## Nb2Cu [Fmmm]
DFT-r2SCAN results
volume: 15.9 Å³ per atom

## NiRh3Cd2(01-15) slab [R-3m], no spin
DFT-r2SCAN results
surface energy: 1.65 J/m²

## La2Te4O11 [C2/c]
an optimally tuned hybrid (PBE-based, with a spin-orbit correction) results
calculated excess of the least direct gap over the band gap, by the optimally tuned hybrid: 0.17 eV

## LiPbI3 [P21/m]
DD-r2SCANH with spin-orbit coupling results
excess of the least direct gap over the band gap by DD-r2SCANH: 0.03 eV

## Ac2OsO6 [P21/c], (100) surface
r2SCAN+rVV10 results
surface energy: 0.88 J/m²

## La4ZnTe3 [Cmmm], (201) surface
r2SCAN+rVV10 results
surface energy: 0.66 J/m²

## CaSnN2 [Pna21]
r2SCAN+rVV10 results
net magnetic moment: 0.00 μB per atom

## Mg16FeCo15Ge16 [I-42m]
DFT-r2SCAN results
largest atomic moment: 2.37 μB
magnetisation: 0.02 T
size of the spin polarisation at Fermi level: 1 %
lead of parallel spins over the best other order: 5 meV per magnetic atom